Formula, System, Method, Remark, Shortest bond from adsorbate C to surface Y [Å], Shortest bond from adsorbate Co to surface O [Å], Largest change in Co-C bond length on adsorption [Å], Largest change in C-C bond length on adsorption [Å], Largest change in C-H bond length on adsorption [Å]
CoCp2 adsorbed on bare bixbyite Y2O3(111), "coverage 0.52 per nm², intact", r²SCAN+rVV10, "partly dissociated, with a bond stretched by over 18%", 2.76, 1.84, 2.442, -0.049, 0.046